formula  system  theory  remark  Et − Ev (+1/0), a-InGa₃Zn₂O₈ [eV]
substitutional Ga on an Al site near the amorphous Al₂O₃/amorphous InGa₃Zn₂O₈ interface  0.3 Å deep in the a-Al₂O₃ layer measured from interface 2, bonded to 4 O  HISS  one site in one model; a metastable level in HSE06; the same calculation in HSE06 missed its lab check  1.25